Formula  System  Method  Remark  Infrared intensity (per cell, field normal to the surface) [km/mol]
a-SiO₂ with 4.1 surface OH sites per nm²  band of the rock of CH3 bonded to Si (the highest in wavenumber of 3 such; 2 modes per cell) at the reacting site after the step O-H* + O-SiMe2(NMe2)* → (O)2SiMe2* + HNMe2 (earlier: SiMe2(NMe2)2 binds at O-H and loses NMe2 as HNMe2), 1.5 nm² supercell  r2SCAN+rVV10  not checked against measurements; one small patch, and a learned potential made the glass; the product may have lower forms  14